{"compound": "Al1 Cd1 In1 N4 Sn1", "space_group": "I4̄", "method": "r2SCAN", "bulk modulus [GPa]": 154}
{"compound": "Hg3 Zr2", "space_group": "I4/mmm", "method": "PBEsol", "bulk modulus [GPa]": 108}
{"compound": "C5 Mo1 Nb4", "space_group": "I4/m", "method": "r2SCAN", "bulk modulus [GPa]": 316}
{"compound": "NiAs-type aluminum arsenide", "method": "r2SCAN+rVV10", "bulk modulus [GPa]": 95, "observed": "bulk modulus = 73 GPa (NiAs type, high-pressure phase, extrapolated to zero pressure, EDXD)"}
{"compound": "KCaY(PO4)2", "space_group": "P64", "method": "r2SCAN", "bulk modulus [GPa]": 101}
{"compound": "Hf1 Mn1 O3", "space_group": "Ibca", "method": "r2SCAN+U", "bulk modulus [GPa]": 161}
{"compound": "BeSnAs2", "space_group": "Pna21", "method": "r2SCAN", "bulk modulus [GPa]": 68}
{"compound": "Al7 B1 N8", "space_group": "Cm", "method": "r2SCAN", "bulk modulus [GPa]": 221}
{"compound": "As6 Si18 Tl1", "space_group": "P3̄1m", "method": "r2SCAN", "bulk modulus [GPa]": 39}
{"compound": "Al4 C9 Nb4 Si2", "space_group": "P3̄m1", "method": "PBEsol", "bulk modulus [GPa]": 231}
{"compound": "Al7 In1 Mn3 Sr1 Te16", "space_group": "P1", "method": "r2SCAN", "bulk modulus [GPa]": 29}
{"compound": "Nb1 Pd3", "space_group": "P6₃/mmc", "method": "PBEsol", "bulk modulus [GPa]": 226}